## OH-terminated amorphous HfO2 (6.7 OH nm⁻²), reaction O-H* + HfCp(NMe2)3 → O-Hf(C5H5)(NMe2)2* + HNMe2 (HfCp(NMe2)3 = (cyclopentadienyl)tris(dimethylamido)hafnium) at a full inhibitor layer of butyltrihydroxysilane (bound by Si(nBu)(OH)3 + OH* → SiC4H11O3* + H2O; 4.2 per nm²), 1.19 nm² cell, gas at 10 Pa
transition-state theory on rev-vdW-DF2//r2SCAN+rVV10 results
remark: not checked against measurements; from a constrained structure, not a true saddle; one patch of a glass that a learned potential made; the final products' energy is unknown; the reference layer relaxed to a lower form; with estimated vibrations
log10 of the site-normalised net rate (s⁻¹) at 150 °C, parallel reactions not considered: -86.3
log10 of the site-normalised net rate (s⁻¹) at 250 °C, parallel reactions not considered: -71.2
log10 of the site-normalised net rate (s⁻¹) at 350 °C, parallel reactions not considered: -60.9

## pristine (100) surface of TiN, reaction RuO4 → RuO3* + O* at a full inhibitor layer of pivalic acid (bound by tBuCOOH → C5H9O2* + ½ H2; 3.9 per nm²), 1.78 nm² cell, gas at 10 Pa
transition-state theory on optB88-vdW//r2SCAN+rVV10 results
remark: not checked against measurements; each molecule is taken to wait as the bound ion; from a constrained structure, not a true saddle; its electronic state is in doubt; the adsorbed precursor is ionized, so this holds only at about one per cell; the reference layer relaxed to a lower form; the top may be a constrained point on the way into the layer; with estimated vibrations
log10 of the site-normalised net rate (s⁻¹) at 150 °C, parallel reactions not considered: -7.0
log10 of the site-normalised net rate (s⁻¹) at 250 °C, parallel reactions not considered: -5.3
log10 of the site-normalised net rate (s⁻¹) at 350 °C, parallel reactions not considered: -4.3

## hydroxylated monoclinic ZrO2(-111), with 4.5 bridging OH per nm², carrying the product of O-H* + Ru(EtCp)2 → O-Ru(EtCp)* + EtCpH, reaction Ru(EtCp)* + H2 → RuH* + EtCpH, 1.33 nm² cell, gas at 10 Pa
transition-state theory on rev-vdW-DF2//r2SCAN+rVV10 results
remark: not checked against measurements; a lower path may exist; the precursor's own reaction is doubtful; the product can fall back, so it assumes a further step that takes 1 s
log10 of the site-normalised net rate (s⁻¹) at 150 °C, parallel reactions not considered: -11.3
log10 of the site-normalised net rate (s⁻¹) at 250 °C, parallel reactions not considered: -10.6
log10 of the site-normalised net rate (s⁻¹) at 350 °C, parallel reactions not considered: -10.6
log10 of the site-normalised net rate (s⁻¹) at 450 °C, parallel reactions not considered: -9.8

## 2×1-reconstructed Si(100) with both atoms of each dimer terminated by one H apiece, reaction Si-H* + Si2H6 → Si-SiH3* + SiH4, 1.18 nm² cell, gas at 10 Pa
transition-state theory on HSE06-D3(BJ)//r2SCAN+rVV10 results
remark: r2SCAN+rVV10 missed its lab check on sticking probabilities
log10 of the site-normalised net rate (s⁻¹) at 150 °C, parallel reactions not considered: -19.5
log10 of the site-normalised net rate (s⁻¹) at 250 °C, parallel reactions not considered: -15.6
log10 of the site-normalised net rate (s⁻¹) at 350 °C, parallel reactions not considered: -12.9
log10 of the site-normalised net rate (s⁻¹) at 450 °C, parallel reactions not considered: -10.9

## AlN(0001) slab in which three of every four top aluminum atoms carry NH2 and the fourth carries NH3, reaction N-H* + Ru(acac)2(CO)2 → N-Ru(acac)(CO)2* + Hacac (Ru(acac)2(CO)2 = bis(acetylacetonato)dicarbonylruthenium), 1.00 nm² cell, gas at 10 Pa
transition-state theory on rev-vdW-DF2//r2SCAN+rVV10 results
remark: this method missed its lab check on sticking probabilities; a higher saddle may lie on the way; crowded by its periodic images; no saddle was found; the polar slab has an unscreened field
log10 of the site-normalised net rate (s⁻¹) at 150 °C, parallel reactions not considered: -10.5
log10 of the site-normalised net rate (s⁻¹) at 250 °C, parallel reactions not considered: -8.8
log10 of the site-normalised net rate (s⁻¹) at 350 °C, parallel reactions not considered: -7.7
log10 of the site-normalised net rate (s⁻¹) at 450 °C, parallel reactions not considered: -6.9

## clean (111) surface of copper, reaction Ru(EtCp)2 → Ru(EtCp)* + EtCp* (Ru(EtCp)2 = bis(ethylcyclopentadienyl)ruthenium) at a full inhibitor layer of benzotriazole (bound by benzotriazole → C6H4N3* + ½ H2; 4.7 per nm²), 1.48 nm² cell, gas at 10 Pa
transition-state theory on optB88-vdW//r2SCAN+rVV10 results
remark: not checked against measurements; a surface atom is drawn up, over an unknown barrier; from a constrained structure, not a true saddle; the final products' energy is unknown; with estimated vibrations
log10 of the site-normalised net rate (s⁻¹) at 150 °C, parallel reactions not considered: -39.3
log10 of the site-normalised net rate (s⁻¹) at 250 °C, parallel reactions not considered: -31.9
log10 of the site-normalised net rate (s⁻¹) at 350 °C, parallel reactions not considered: -26.8

## amorphous MoO3 with 4.1 OH/nm² (model of the native oxide on Mo), reaction O-H* + hexyne → O-(hexyne·H)* (hexyne = 3-hexyne), 1.46 nm² cell, gas at 10 Pa
transition-state theory on r2SCAN+rVV10 results
remark: this method missed its lab check on sticking probabilities; a structure isn't fully relaxed; one patch of a glass that a learned potential made; the product can fall back, so it assumes a further step that takes 1 s
log10 of the site-normalised net rate (s⁻¹) at 150 °C, parallel reactions not considered: -3.4
log10 of the site-normalised net rate (s⁻¹) at 250 °C, parallel reactions not considered: -2.9
log10 of the site-normalised net rate (s⁻¹) at 350 °C, parallel reactions not considered: -2.6
log10 of the site-normalised net rate (s⁻¹) at 450 °C, parallel reactions not considered: -3.0

## amorphous SiO2 with 4.1 OH per nm², reaction O-H* + Ru(EtCp)2 → O-Ru(EtCp)* + EtCpH (Ru(EtCp)2 = bis(ethylcyclopentadienyl)ruthenium) at a full inhibitor layer of (3-aminopropyl)triethoxysilane (bound by APTES + H* → SiC7H18NO2* + C2H6O; 1.4 per nm²), 1.45 nm² cell, gas at 10 Pa
transition-state theory on HSE06-D3(BJ)//r2SCAN+rVV10 results
remark: not checked against measurements; an unconfirmed saddle; one patch of a glass that a learned potential made; the separated products may be too high; the slab has a lower form; with estimated vibrations
log10 of the site-normalised net rate (s⁻¹) at 150 °C, parallel reactions not considered: -28.2
log10 of the site-normalised net rate (s⁻¹) at 250 °C, parallel reactions not considered: -23.4
log10 of the site-normalised net rate (s⁻¹) at 350 °C, parallel reactions not considered: -20.2

## OH-terminated amorphous Ta2O5 (4.7 OH nm⁻²), reaction O-H* + Ru(EtCp)2 → O-Ru(EtCp)* + EtCpH (Ru(EtCp)2 = bis(ethylcyclopentadienyl)ruthenium), 1.27 nm² cell, gas at 10 Pa
transition-state theory on r2SCAN+rVV10 results
remark: this method missed its lab check on sticking probabilities; one patch of a glass that a learned potential made; the slab has a lower form
log10 of the site-normalised net rate (s⁻¹) at 150 °C, parallel reactions not considered: -7.8
log10 of the site-normalised net rate (s⁻¹) at 250 °C, parallel reactions not considered: -4.5
log10 of the site-normalised net rate (s⁻¹) at 350 °C, parallel reactions not considered: -4.0
log10 of the site-normalised net rate (s⁻¹) at 450 °C, parallel reactions not considered: -3.7

## clean (110) surface of molybdenum, reaction MoOCl4 → MoOCl3* + Cl* at a full inhibitor layer of (dimethylamino)trimethylsilane (bound by SiMe3(NMe2) → SiC5H14N* + ½ H2; 2.0 per nm²), 1.54 nm² cell, gas at 10 Pa
transition-state theory on rev-vdW-DF2//r2SCAN+rVV10 results
remark: not checked against measurements; an upper limit; the inhibitors move aside, over an unknown barrier; with estimated vibrations
log10 of the site-normalised net rate (s⁻¹) at 250 °C, parallel reactions not considered: 4.2
log10 of the site-normalised net rate (s⁻¹) at 400 °C, parallel reactions not considered: 4.1
log10 of the site-normalised net rate (s⁻¹) at 550 °C, parallel reactions not considered: 4.1

## clean (110) surface of tungsten, reaction Zr(NMe2)4 → C8H23N4Zr* + H* (by C-H scission; Zr(NMe2)4 = tetrakis(dimethylamido)zirconium) at a full inhibitor layer of acetic acid (bound by AcOH → C2H3O2* + ½ H2; 7.4 per nm²), less one molecule per cell,, 1.48 nm² cell, gas at 10 Pa
transition-state theory on rev-vdW-DF2//r2SCAN+rVV10 results
remark: not checked against measurements; a product has no bond to the surface, and might desorb; an unconfirmed saddle; assumes that the H is carried off; with estimated vibrations
log10 of the site-normalised net rate (s⁻¹) at 150 °C, parallel reactions not considered: -26.0
log10 of the site-normalised net rate (s⁻¹) at 250 °C, parallel reactions not considered: -22.4
log10 of the site-normalised net rate (s⁻¹) at 350 °C, parallel reactions not considered: -20.0

## amorphous Al2O3 with 7.2 OH per nm², reaction O-H* + MoO2Cl2 → O-MoO2Cl* + HCl at a full inhibitor layer of CF3C2H4SH (bound by CF3C2H4SH + OH* → C3H4SF3* + H2O; 2.7 per nm²), 1.11 nm² cell, gas at 10 Pa
transition-state theory on rev-vdW-DF2//r2SCAN+rVV10 results
remark: not checked against measurements; an unconfirmed saddle; one patch of a glass that a learned potential made; the separated products may be too high; the slab has a lower form; with estimated vibrations
log10 of the site-normalised net rate (s⁻¹) at 250 °C, parallel reactions not considered: -2.9
log10 of the site-normalised net rate (s⁻¹) at 400 °C, parallel reactions not considered: -2.4
log10 of the site-normalised net rate (s⁻¹) at 550 °C, parallel reactions not considered: -1.9

## Cl-terminated Si0.5Ge0.5(100)-(2×1) (one Cl per dimer atom), reaction SiHCl3 → SiHCl2* + Cl* (opening one of the surface's Si-Ge bonds), 1.22 nm² cell, gas at 10 Pa
transition-state theory on ωB97M-V//r2SCAN+rVV10 results
remark: r2SCAN+rVV10 missed its lab check on sticking probabilities; a lower path may exist; one random arrangement of the alloy; the product can fall back, so it assumes a further step that takes 1 s; with estimated vibrations
log10 of the site-normalised net rate (s⁻¹) at 150 °C, parallel reactions not considered: -29.6
log10 of the site-normalised net rate (s⁻¹) at 250 °C, parallel reactions not considered: -24.6
log10 of the site-normalised net rate (s⁻¹) at 350 °C, parallel reactions not considered: -22.6
log10 of the site-normalised net rate (s⁻¹) at 450 °C, parallel reactions not considered: -21.3

## clean (0001) surface of ruthenium, reaction HfCp(NMe2)3 → Hf(C5H5)(NMe2)2* + NMe2* (HfCp(NMe2)3 = (cyclopentadienyl)tris(dimethylamido)hafnium) at a full inhibitor layer of 3-hexyne (bound by hexyne → C6H9* + ½ H2; 3.2 per nm²), 1.57 nm² cell, gas at 10 Pa
transition-state theory on r2SCAN+rVV10 results
remark: not checked against measurements; from a constrained structure, not a true saddle; the final products' energy is unknown; the inhibitors move aside, over an unknown barrier; with estimated vibrations
log10 of the site-normalised net rate (s⁻¹) at 150 °C, parallel reactions not considered: -38.8
log10 of the site-normalised net rate (s⁻¹) at 250 °C, parallel reactions not considered: -32.7
log10 of the site-normalised net rate (s⁻¹) at 350 °C, parallel reactions not considered: -28.5

## bare Co(0001), reaction HfCl4 → HfCl3* + Cl* at a full inhibitor layer of ethanol (bound by EtOH → C2H5O* + ½ H2; 5.4 per nm²), less one molecule per cell,, 1.47 nm² cell, gas at 10 Pa
transition-state theory on rev-vdW-DF2//r2SCAN+rVV10 results
remark: not checked against measurements; from a constrained structure, not a true saddle; the inhibitors move aside, over an unknown barrier; the product can fall back, so it assumes a further step that takes 1 s; the reference layer relaxed to a lower form; the top may be a constrained point on the way into the layer; with estimated vibrations
log10 of the site-normalised net rate (s⁻¹) at 150 °C, parallel reactions not considered: -2.8
log10 of the site-normalised net rate (s⁻¹) at 250 °C, parallel reactions not considered: -2.1
log10 of the site-normalised net rate (s⁻¹) at 350 °C, parallel reactions not considered: -2.5

## clean (111) surface of platinum, reaction AcOH → C2H3O2* + H* (by C-H scission; AcOH = acetic acid), 1.07 nm² cell, gas at 10 Pa
transition-state theory on r2SCAN+rVV10 results
remark: this method missed its lab check on sticking probabilities; assumes that the H is carried off; its electronic state is in doubt; with estimated vibrations
log10 of the site-normalised net rate (s⁻¹) at 150 °C, parallel reactions not considered: -0.7
log10 of the site-normalised net rate (s⁻¹) at 250 °C, parallel reactions not considered: -0.6
log10 of the site-normalised net rate (s⁻¹) at 350 °C, parallel reactions not considered: -0.4
log10 of the site-normalised net rate (s⁻¹) at 450 °C, parallel reactions not considered: -0.3

## a-Si3N4 with an areal density of 4.3 per nm² for NH2 and 4.3 per nm² for NH, reaction Mo(CO)6 → Mo(CO)5* + CO at a full inhibitor layer of HCOOH (bound by HCOOH + NH2* → CHO2* + NH3; 4.3 per nm²), less one molecule per cell,, 1.16 nm² cell, gas at 10 Pa
transition-state theory on r2SCAN+rVV10 results
remark: not checked against measurements; its edge-sharing tetrahedra may be unusually reactive; one patch of a glass that a learned potential made; the slab has a lower form; with estimated vibrations
log10 of the site-normalised net rate (s⁻¹) at 150 °C, parallel reactions not considered: -9.1
log10 of the site-normalised net rate (s⁻¹) at 250 °C, parallel reactions not considered: -7.4
log10 of the site-normalised net rate (s⁻¹) at 350 °C, parallel reactions not considered: -6.1

## OH-terminated amorphous TiO2 (4.1 OH nm⁻²), reaction [C4H12NSi]* + Ru(tmm)(CO)3 → [C4H12NSi]Ru(tmm)(CO)2* + CO (Ru(tmm)(CO)3 = tricarbonyl(trimethylenemethane)ruthenium) at a full inhibitor layer of bis(dimethylamino)dimethylsilane (bound by SiMe2(NMe2)2 + H* → SiC4H12N* + C2H7N; 2.0 per nm²), less one molecule per cell,, 1.46 nm² cell, gas at 10 Pa
transition-state theory on HSE06-D3(BJ)//r2SCAN+rVV10 results
remark: not checked against measurements; an unconfirmed saddle; one patch of a glass that a learned potential made; with estimated vibrations
log10 of the site-normalised net rate (s⁻¹) at 150 °C, parallel reactions not considered: -18.0
log10 of the site-normalised net rate (s⁻¹) at 250 °C, parallel reactions not considered: -14.7
log10 of the site-normalised net rate (s⁻¹) at 350 °C, parallel reactions not considered: -12.5

## bare WC(0001), ending in W, reaction HfCl4 → HfCl3* + Cl*, 0.88 nm² cell, gas at 10 Pa
transition-state theory on rev-vdW-DF2//r2SCAN+rVV10 results
remark: this method missed its lab check on sticking probabilities; a higher saddle may lie on the way; a lower, reacted state exists; an upper limit; no saddle was found; the adsorbed molecule has a nearly broken bond
log10 of the site-normalised net rate (s⁻¹) at 150 °C, parallel reactions not considered: 4.2
log10 of the site-normalised net rate (s⁻¹) at 250 °C, parallel reactions not considered: 4.1
log10 of the site-normalised net rate (s⁻¹) at 350 °C, parallel reactions not considered: 4.1
log10 of the site-normalised net rate (s⁻¹) at 450 °C, parallel reactions not considered: 3.4